First-principles data

unimolecular rate theory on ωB97M-V//PBE0-D3(BJ) predicts that gaseous Al(CH3)ClF (10 Pa diluted in 100 Pa N2) (remark: this method missed its lab check on main-group rates) has a log10(k_max / s⁻¹) for total one-step unimolecular decomposition at 100 °C, with k_max an upper bound of -33.0, a log10(k_max / s⁻¹) for total one-step unimolecular decomposition at 200 °C, with k_max an upper bound of -22.3, a log10(k_max / s⁻¹) for total one-step unimolecular decomposition at 300 °C, with k_max an upper bound of -15.5, a log10(k_max / s⁻¹) for total one-step unimolecular decomposition at 400 °C, with k_max an upper bound of -10.8 and a temperature for an upper-limit total one-step unimolecular decomposition rate of 0.01 s⁻¹ of 770 °C.
r2SCAN with HSE06 band edges predicts that As on Al's site in MgAl2O4 spinel (space group Fd-3m) (remark: an unsure finite-size correction; a charge may not be stable; the host's gap may be too narrow) has a (2−/3−) defect level above the top of the valence band of 6.71 eV, a (2−/3−) defect level below the bottom of the conduction band of 0.47 eV, a (3−/4−) defect level above the top of the valence band of 6.86 eV and a (3−/4−) defect level below the bottom of the conduction band of 0.32 eV.
r2SCAN+rVV10 predicts that the reaction C2H4(g) → C2H4* (addition to dangling bonds; one C atom bonds to each site) at an atom of a step's edge and a top atom bonded to it (bare Si and bare C) on 4H-polytype SiC, (000-1) surface with bilayer steps, remaining dangling bonds terminated by H (2.62 nm² simulation cell) has a ZPE(TS) − ZPE(adsorbed state) of 0.01 eV, a ZPE(TS) − ZPE(separated reactants) of 0.06 eV, a zero-point vibrational contribution to ΔE_ads in the pre-reaction state of 0.05 eV and a ΔZPE of reaction (separated reactants → product) of 0.15 eV.
harmonic transition-state theory on RPBE//rev-vdW-DF2 predicts that the reaction Ni(iPr-dad)* + O* → Ni(CH3CH(CH3)NCHCHNC(CH3)CH3)* + OH* on Ni(111) (iPr-dad: 1,4-diisopropyl-1,4-diazabutadiene) has a common logarithm of the rate constant of the forward reaction in s⁻¹ per site, at 200 °C and unit coverages of 3.2, a common logarithm of the rate constant of the forward reaction in s⁻¹ per site, at 300 °C and unit coverages of 4.9, a common logarithm of the rate constant of the forward reaction in s⁻¹ per site, at 400 °C and unit coverages of 6.2 and a log10 of the reverse rate coefficient in s⁻¹ per surface site at 300 °C, for unit coverages of the reacting species of 5.9.